Calculated properties

Formula & Space group & Functional & Real permittivity ε′ at 633 nm & Imaginary part of the dielectric function at 633 nm \\
\hline
tetragonal Al₄Zn & I4/m & r2SCAN meta-GGA & -45 & 42 \\
tetragonal Al₃Ag₄MgCa₂ & P4̄m2 & r2SCAN meta-GGA & -16 & 10 \\
monoclinic La₆Ge₃SeS₂ & C2/m & r2SCAN+rVV10 & 4.4 & 8.1 \\
monoclinic HfSc₅As₆ & C2/m & r2SCAN meta-GGA & 11 & 12 \\
orthorhombic Al₂Ga₉In₃ & Immm & r2SCAN meta-GGA & -51 & 30 \\
rocksalt lanthanum monoxide & - & r2SCAN meta-GGA & -7.4 & 3.4 \\
tetragonal Ga₂InNi₉ & P4/mmm & r2SCAN meta-GGA & -13 & 24 \\
monoclinic Tl₃LiSb₂Se₆ & C2/m & r2SCAN+rVV10 & 16 & 14 \\
TbGa3 & P63/mmc & r2SCAN meta-GGA & -2.4 & 40 \\
orthorhombic Al₃Ni₂La₃ & Cmcm & r2SCAN meta-GGA & -4.9 & 20 \\
cubic CoFe₁₅ & Pm3̄m & r2SCAN meta-GGA & -0.55 & 18 \\
hexagonal Zn₂AgPd₃Mg₃ & P6̄2m & r2SCAN meta-GGA & -8.3 & 15 \\
tetragonal AuRhY₂ & P4/mmm & r2SCAN meta-GGA & -4.4 & 8.4 \\
tetragonal ordered Zr₀.₅Ti₀.₅PdCuIn & P4̄m2 & r2SCAN meta-GGA & 2.5 & 13 \\
tetragonal Rh₇ScCa₂P₃ & I4̄m2 & r2SCAN meta-GGA & -5.8 & 20 \\
tetragonal MoZrSi & I4/mmm & r2SCAN meta-GGA & -1.8 & 26 \\
tetragonal ordered RuGe₀.₂Si₀.₈ & P4/mmm & r2SCAN meta-GGA & 6.3 & 12 \\
AlTa₄C₃ MAX phase & - & r2SCAN meta-GGA & -2.0 & 19 \\
tetragonal Al₂GaTa & I4/mmm & r2SCAN meta-GGA & 31 & 26 \\
MoPd4Pt3 & Pmmn & r2SCAN meta-GGA & -23 & 40 \\
tetragonal AuPdCa₂N & P4/mmm & r2SCAN meta-GGA & 7.6 & 16 \\
HfTiZnIn & P4mm & r2SCAN meta-GGA & 0.15 & 18 \\
Ba2Ag3AuSb4 & P-4m2 & r2SCAN+rVV10 & 8.8 & 10 \\
tetragonal In₃AgSc₄ & P4/mmm & r2SCAN meta-GGA & 1.4 & 17 \\
tetragonal Sn₃Pd₄MgBa₂ & P4̄m2 & r2SCAN meta-GGA & -5.3 & 11 \\
ScHfRuAl & P4mm & r2SCAN meta-GGA & 13 & 29 \\
Mg4HfPd5 & P4/mmm & r2SCAN meta-GGA & -8.7 & 9.2 \\
monoclinic Au₃Ag₂Mg₄ & C2/m & r2SCAN meta-GGA & -14 & 11 \\
tetragonal ZnPt₄Ca₂Sb₃ & P4̄m2 & r2SCAN meta-GGA & -3.5 & 11 \\
orthorhombic In₃LaBa₂ & Cmmm & r2SCAN meta-GGA & -8.4 & 20 \\
tetragonal GaZn₃Pt₄Ca₂ & P4̄m2 & r2SCAN meta-GGA & -11 & 18 \\
Mg8Ni2In & C2/m & r2SCAN meta-GGA & -18 & 27 \\